Compound & Case & Theory & Remark & Result \\
\hline
Ge(110):Cl & neutral S atom on Ge's site, lateral cell area of 1.36 nm² & r2SCAN+rVV10 & includes the strain of a crowded layer & mean length of the S atom's bonds to the host (in the top atomic layer) 2.45 Å; mean length of the S atom's bonds to the host (in the third atomic layer) 2.41 Å; mean length of the S atom's bonds to the host (in the sixth atomic layer) 2.54 Å; mean length of the S atom's bonds to the host (in the top atomic layer, without that site's Cl) 2.42 Å \\
clean Si(001)-2×1 covered by a two-atomic-layer Ge overlayer & neutral S atom on Si's site, lateral cell area of 2.36 nm² & r2SCAN+rVV10 & includes a rearrangement of the surface; the dopant has lost some of that site's bonds & mean length of the S atom's bonds to the host (in the sixth atomic layer) 2.33 Å \\